P-3m1 TiTe2(0001) on F-43m AlAs(110) / r2SCAN+rVV10 (remark: this method failed a lab check: work of separation) / work of separation: 0.251 J m⁻²
TiO2(112) [I41/amd] grown on tetragonal WO3(001) / r2SCAN+rVV10 / work of separation: 1.14 J m⁻² / shortest interatomic distance across the interface: 1.98 Å / interface dipole: 0.428 eV
B2 TiRe(111) grown on fcc Cu(111) / r2SCAN+rVV10 / work of separation: 3.70 J m⁻² / shortest interatomic distance across the interface: 2.37 Å / work function of TiRe minus that of Cu: -0.517 eV
Im-3m Mo(100) on Cmcm TiSi2(010) / r2SCAN+rVV10 / work of separation: 4.80 J m⁻² / shortest interatomic distance across the interface: 2.44 Å / work function of Mo minus that of TiSi2: -1.42 eV
tetragonal TiAlN2(110) [rock salt (100)] grown on cubic CdSe(110), fit 2 / r2SCAN+rVV10 (remark: this method failed a lab check: work of separation) / work of separation: 0.633 J m⁻²
c-BN(100) grown on tetragonal BaCu2O2(001) / r2SCAN+rVV10 / work of separation: 2.05 J m⁻² / shortest interatomic distance across the interface: 1.38 Å / interface dipole: 1.79 eV
cubic YP(100) grown on cubic TiC(100), fit 2 / r2SCAN+rVV10 / work of separation: 0.926 J m⁻² / shortest interatomic distance across the interface: 2.66 Å / work function of YP minus that of TiC: -0.554 eV
monoclinic Ga2Se3(010) grown on orthorhombic BaTiO3(010) / r2SCAN+rVV10 / work of separation: 1.03 J m⁻² / shortest interatomic distance across the interface: 2.01 Å / interface dipole: 1.35 eV
P63/mmc Mg(0001) on Cmcm ScGe2(010), fit 3 / r2SCAN+rVV10 / work of separation: 2.25 J m⁻² / shortest interatomic distance across the interface: 2.74 Å / work function of Mg minus that of ScGe2: -1.32 eV
hexagonal TaB2(0001) grown on trigonal SrMg2N2(0001) / r2SCAN+rVV10 (remark: this method failed a lab check: work of separation) / work of separation: 1.32 J m⁻²
fcc Pt(111) grown on hexagonal Ti(0001), fit 2 / r2SCAN+rVV10 / work of separation: 6.44 J m⁻² / shortest interatomic distance across the interface: 2.40 Å / work function of Pt minus that of Ti: 1.13 eV
monoclinic HfTe3(001) grown on perovskite GdScO3(001) / r2SCAN+rVV10 (remark: this method failed a lab check: work of separation) / work of separation: 0.490 J m⁻²